DFT results

formula  system  theory  result
the reactant complex of the gas-phase abstraction Ti(N(CH3)2)2Cl2 + H → Ti(N(CH3)2)2Cl + HCl  doublet  ωB97X-D3(BJ)  titanium–chlorine distance for the bond that the reaction cleaves 2.24 Å; Mayer bond order of the Ti–Cl bond broken in the reaction 1.07; distance between the H and Cl atoms that become bonded in the reaction 2.72 Å; Mayer bond order of the H–Cl bond formed in the reaction 0.00
gas-phase protonolysis TS for Ti(CH₃)(NH₂)Cl₂ + NH₃ → Ti(CH₃)(NH₂)₂Cl + HCl  reaction path with 2S+1 = 1  ωB97X-D3(BJ)  r(Ti–Cl) for the bond being broken 3.53 Å; Ti–Cl Mayer BO (bond being broken) 0.11; r(H–N) for the bond being broken 1.40 Å; H–N Mayer BO (bond being broken) 0.31; forming Ti–N bond length 1.98 Å; Mayer bond index for the forming Ti-N bond 0.83